{"compound": "SnTiScN", "space_group": "No. 164", "method": "r2SCAN meta-GGA", "electron-phonon resistivity at 300 K [μΩ-cm]": 23.8}
{"compound": "Ca2RhGaN", "space_group": "P4/mmm", "method": "PET-OMat-S (machine-learned potential)", "lowest optical-branch frequency at the BZ center (negative for an imaginary mode) [cm-1]": 29.95}